With optB88-vdW//rev-vdW-DF2, we obtain for CH3O on iridium(111) with a Me-amd precoverage of 2.5 per nm² (1.61 nm² cell, Me-amd: N,N'-dimethylacetamidinate) (remark: the same calculation in rev-vdW-DF2 missed its lab check on clean surfaces) a formation energy (against CH4(g), H2O(g) and H2(g)) of 0.96 eV.

With HSE, we obtain for H_i in the interfacial region of GeO2 on Ge(111) (1.2 Å into the amorphous GeO2 from interface 1, bonded to 1 O at charge +1, bonded to 1 O at charge -1, Fermi level at the VBM of Ge, against H2 molecules) (remark: one site in one model; not checked against measurements) a formation energy (charge +1) of -0.15 eV.

Calculations on an Al vacancy in the near-interface region of Si3N4 on polar-face Al0.25Ga0.75N (3.2 Å into the Al0.25Ga0.75N from interface 1, the metal face, (0001), of Al0.25Ga0.75N against Si3N4, at a site bonded to 4 N, Fermi level at the VBM of Al0.25Ga0.75N, against fcc Al) with r²SCAN (remark: one site in one model; the defect moves or rebonds away from this site; not checked against measurements) yield a formation energy (charge -1) of 10.00 eV and a formation energy (charge -2) of 11.36 eV.

Calculations on interstitial O near the a-ZrO2/a-Al2O3 interface (2.7 Å into the amorphous Al2O3 from interface 1, bonded to 1 Al + 1 O at charge +2, bonded to 2 Al + 1 Zr at charge -2, Fermi level at the VBM of amorphous ZrO2, against O2 molecules) with r²SCAN (remark: one site in one model; not checked against measurements) yield a formation energy (charge +2) of 0.13 eV, a formation energy (charge +1) of 0.82 eV and a formation energy (charge 0) of 1.21 eV.

Calculations on the H interstitial near the interfaces of a HfO2/SiO2/Si(001) gate stack (4.8 Å into the amorphous HfO2 from interface 2, the first interface of SiO2 with HfO2, bonded to 1 O at charge +1, bonded to 3 Hf at charge -1, Fermi level at the VBM of Si, against H2 molecules) with r²SCAN (remark: one site in one model; the H stays a proton, with its electrons on the stack's own atoms; not checked against measurements) yield a formation energy (charge 0) of 1.81 eV.

Calculations on a substitutional fluorine impurity (F_O) in an amorphous oxide of Ga and Zn in the atomic ratio 2:1 (mean over 7 sites with 2 Ga around the defect's anion, Fermi level at the conduction band minimum, against ½F2 and ½O2) with HSE (remark: a learned potential made the glass; not checked against measurements) yield a formation energy (charge +1) of 0.07 eV.

With HISS, we obtain for a missing aluminum atom near the interface of Al0.25Ga0.75N coherently grown on GaN(0001) (4.2 Å into the Al0.25Ga0.75N from interface 1, the Ga face, (0001), of GaN against Al0.25Ga0.75N, at a site bonded to 4 N, Fermi level at the VBM of GaN, against fcc Al) (remark: one site in one model; the defect moves or rebonds away from this site; a hybrid's energy for a metal is a doubtful reference; not checked against measurements) a formation energy (charge +4) of 6.09 eV, a formation energy (charge +3) of 6.62 eV and a formation energy (charge +2) of 8.15 eV.

With RPBE//rev-vdW-DF2, we obtain for NH-precovered Mo(321) (12.6 NH per nm²) with adsorbed NH2NH (1.11 nm² surface supercell) (remark: the same calculation in rev-vdW-DF2 missed its lab check on clean surfaces) a formation energy (against NH3(g) and H2(g)) of 1.15 eV and a change in adsorption energy from the clean surface (positive if weaker) of 0.61 eV.

Calculations on interstitial O near the interface of amorphous Al2O3 on amorphous SiO2 (5.5 Å into the amorphous SiO2 from interface 1, bonded to 2 Si at charge +1, bonded to 2 Si at charge -2, Fermi level at the VBM of amorphous Al2O3, against O2 molecules) with HISS (remark: one site in one model; the defect moves or rebonds away from this site; not converged with the cell's size; not checked against measurements) yield a formation energy (charge +1) of -0.40 eV and a formation energy (charge 0) of 0.77 eV.

Calculations on SiH3 adsorbed on Ru(0001) with an Cl precoverage of 6.9 nm⁻² (1.02 nm² surface supercell) with optB88-vdW//rev-vdW-DF2 (remark: the same calculation in rev-vdW-DF2 missed its lab check on clean surfaces) yield a formation energy (against SiH4(g) and H2(g)) of -0.87 eV and a change in adsorption energy from the clean surface (positive if weaker) of 1.51 eV.

With rev-vdW-DF2, we obtain for Al(CH2CHCH2)Cl* on Al-terminated Ni2Al3(10-11) (remark: this method missed its lab check) a formation energy (against Al(s), CH4(g), HCl(g) and H2(g)) of 0.12 eV.

Calculations on interstitial H near the interface of SiO2 on the polar faces of GaN (1.5 Å into the amorphous SiO2 from interface 1, the Ga face, (0001), of GaN against SiO2, bonded to 1 O at charge +1, bonded to 1 Ga at charge -1, Fermi level at the VBM of GaN, against H2 molecules) with HSE (remark: one site in one model; the H stays a proton, with its electrons on the stack's own atoms; not checked against measurements) yield a formation energy (charge 0) of 0.31 eV.